First-principles data

| formula | space group | case | functional | remark | result |
|---|---|---|---|---|---|
| Pb₆Se₅Te(0 1 0) | C2/m | 13.1 Å thick film | r²SCAN | - | calculated smallest direct gap 1.260 eV |
| AgCu4Al3 | Pmma | Cd substituting for Ag, 1 in 4 | r²SCAN+SOC | - | density of states within about 0.4 eV of the Fermi level 0.224 states/eV per atom |
| K₂Sr₂STe₂ | Immm | - | GGA-PBEsol | - | energy of formation -1.38 eV per atom |
| MgBiO₃(112̄0) | R3̄ | 11.1 Å thick film | HISS+SOC | - | electron affinity 4.29 eV |
| Ag₃MnF₇(0 1 0) | Cm | 3.5 Å thick film | HSE03 | doubtful: this k-mesh is coarse for a metal | electron affinity 4.57 eV |
| BaNiSe2O8 | R-3 | Br substituting for O (3-fold site), 1 in 32 | r²SCAN | - | net spin moment of the cell 9 μB; largest spin moment on one atom 1.715 μB |
| MgCdTe₂(112̄0) | R3m | 6.9 Å thick film | HSE12 | - | calculated smallest direct gap 2.957 eV |
| MgGaAs(1 0 0) | C2 | 11.1 Å thick film | HSE12s | - | electron affinity 4.15 eV |
| CoNi3Cu2 | Pmn21 | (100) surface, 6.2 Å film | HSE03 | doubtful: it includes the strain energy of another functional's geometry | surface energy 1.67 J/m² |
| Sc₅GaTe₄(1 0 0) | I4/m | 9.1 Å thick film | GGA-PBEsol | - | surface energy 0.90 J/m² |
| Fe5CoNi4 | P4/mmm | (110) surface, 5.2 Å film | HSE06 | doubtful: it includes the strain energy of another functional's geometry | surface energy 1.94 J/m² |
| Sr2Pt4GaAl3 | P-4m2 | neutral Pt-on-Al antisite (4-fold site), 30-atom cell, from the pure elements | r²SCAN+D3(BJ)-ATM | - | defect formation energy 0.71 eV |
| Cu2ZnO4 | R3m | Au substituting for Zn (6-fold site), 1 in 4 | r²SCAN | - | density of states within about 0.4 eV of the Fermi level 0.836 states/eV per atom |
| In₂Ga₂AlSb₅ | I4̄m2 | - | WC | doubtful: it includes the strain energy of another functional's geometry | energy of formation -0.09 eV per atom |
| ZrTiAs | I4/mmm | - | r²SCAN+SOC | - | density of states within about 0.4 eV of the Fermi level 0.560 states/eV per atom |
| Pb₃O₄ | Pbam | Pt_Pb (site 2 of 2), site fraction 1/12 | GGA-PBEsol | - | substitution energy 2.37 eV |
| WTe₂ | P6̄m2 | - | HSE06 | - | calculated smallest direct gap 1.373 eV |
| Cd₅SSe₂Te₂ | Cm | - | GGA-PBEsol | - | bulk modulus 49 GPa |
| HfTa2NbC4 | Pmm2 | neutral Ta vacancy (site 1 of 2), 32-atom cell | r²SCAN+SOC | doubtful | density of states within about 0.4 eV of the Fermi level 0.245 states/eV per atom |
| LaPt | Fm-3m | (110) surface, 4.2 Å film | sX-LDA | - | work function 3.43 eV |
| ZnWO₄ | P2/c | Cu_W, site fraction 1/4 | HSE06 | - | calculated widest gap near the Fermi level 1.743 eV; calculated gap between filled and empty levels 1.360 eV; net spin moment of the cell 3 μB; largest spin moment on one atom 0.976 μB |
| ZrTi5Sn2 | Pmm2 | - | BEEF-vdW | - | density of states within about 0.4 eV of the Fermi level 1.152 states/eV per atom; energy of mixing from Ti3Sn and Zr3Sn in the Pmmn structure 26.78 meV/atom |
| ScBi₂SbTe₆ | Pm | - | HSE06+D3 | - | calculated smallest direct gap 1.177 eV |
| Ba2Pd4AuSn3 | P-4m2 | neutral Au vacancy, 40-atom cell | OFR2 | - | density of states within about 0.4 eV of the Fermi level 0.550 states/eV per atom |
| Ba₃Ga₂ | - | slab model of the (110) surface, roughly 12 Å in thickness, outermost Ba sites occupied by Ca | r²SCAN | - | density of states within about 0.2 eV of the Fermi level 0.754 states/eV per atom |
| FeCo2Pt | P4mm | (110) surface, 3.7 Å film | HSEsol | doubtful: the cells may be in different spin or electronic states, so their differences needn't come from the stated change | density of states within about 0.2 eV of the Fermi level 0.343 states/eV per atom; spin polarisation near the Fermi level -27.74 %; largest spin moment on one atom 3.518 μB |
| Ga₁₀Al₆PSe₁₃S₂ | P3m1 | distant pair | rVV10 | doubtful | net spin moment of the cell 0.444 μB; largest spin moment on one atom 0.075 μB |
| ScZr₃Zn₈ | P3m1 | Hf_Zr (next to 12 Zn and 4 Zr), site fraction 1/9 | r²SCAN+SOC | - | substitution energy 0.23 eV |
| Pt₃Ag₂ | R3̄m | Vac_Pt⁰ (next to 6 Ag and 6 Pt), supercell size: 35 atoms | GGA-PBEsol | - | density of states within about 0.4 eV of the Fermi level 0.846 states/eV per atom |
| SrMg₂Ag₄ | - | slab model of the (100) surface, thickness: approx. 11 Å, indexing: ordered cell, substitution: Zn for outermost Ag | HSE06 | - | calculated band gap 0.00 eV |
| Sc₆IrAs₂(101̄0) | P6̄2m | 19.0 Å thick film | r²SCAN | - | work function 3.06 eV |
| Ta₂W₂S₃Se₅ | P3m1 | Vac_Se⁰ (site 1 of 5), supercell size: 48 atoms | HSE06 | - | density of states within about 0.4 eV of the Fermi level 0.294 states/eV per atom |